| crystal | space group | functional | logarithmically averaged phonon energy ħω_log [meV] | clean-limit London penetration depth [nm] | ξ0 (clean limit) [nm] | relative width of the superconducting gap distribution on the Fermi surface [%] | λ⟨ω²⟩ [meV²] |
|---|---|---|---|---|---|---|---|
| A15 Mo3Os | Pm-3n, no. 223 | DFT-PBEsol | 14.3 | 57 | 13 | 28 | 392 |